DFT results

Q: What does hybrid DFT (HSE06) give for Cd2CuRb3F9 [C2/m, monoclinic]?
A: The computed minimum direct energy gap is 4.05 eV.

Q: What does r2SCAN shifted to the HSE06 gap give for PdCaF5 [C2/c, monoclinic]?
A: The refractive index along a* (λ = 589 nm) is 1.64, the refractive index along the b axis at 589 nm is 1.66 and the n_c(589 nm) is 2.22.